Calculated properties

According to r²SCAN+rVV10, a free-standing (111) film of 6 cation layers cut from polar orthorhombic (Pca21) Hf0.5Zr0.5O2 (polar axis c, Hf and Zr in alternate planes, with 1 × (OH⁻ added on the positive face and H⁺ added on the negative face), doped with 2 Gd for Hf and 1 O vacancy per 45 Å² cell, dopants in the middle layers) (remark: not checked against measurements; the doped film is only metastable) has an average effective coordination number (ECN) of gadolinium atoms of 7.7, a mean Gd bond distance of 2.353 angstrom, an avg. Gd partial charge (Bader) of 2.13 e, a nearest-neighbor Gd–Gd distance of 3.66 angstrom, a nearest oxygen vacancy–gadolinium distance of 3.46 angstrom and a mean change of the bond vectors well away from the dopants of 0.11 angstrom.